Simulation summary

Calculations on N on O's site in bixbyite In2O3 (Ia-3) (charge +3, spin 1, about C1 symmetry, nucleus: In with 5 O at 2.06 to 2.37 Å and 1 N at 2.32 Å, 2.32 Å from the atom with the most spin) with DD-PBE0 on HSE06 geometries (remark: the isotropic part lacks core polarization) yield an isotropic ¹¹⁵In hyperfine coupling a of -33.8 MHz and an axial ¹¹⁵In hyperfine coupling b (A∥ = a + 2b) of 5.55 MHz.